Calculated properties

We ran r2SCAN+rVV10 on antifluorite Ir₂P(100) on tetragonal ZrO₂(001) and found that its shortest distance across the interface is 2.03 Å and its interface dipole barrier is 0.173 eV.
When hexagonal CdS(112̄0) on trigonal MgCl₂(0001) is calculated with r2SCAN+rVV10, the work of separation (WoS) is 0.159 J m⁻², the shortest distance across the interface is 3.43 Å and the interface dipole barrier is 0.142 eV.